Simulation summary

1. Si at the Σ11 (332)[1-10] symmetric tilt grain boundary in fcc Al, one solute atom per 1.12 nm²: DFT (r2SCAN) (remark: not checked against measurements) free-surface segregation energy from a substitutional site in bulk Al (negative if bound) (solute left where the cleavage finds it) -0.26 eV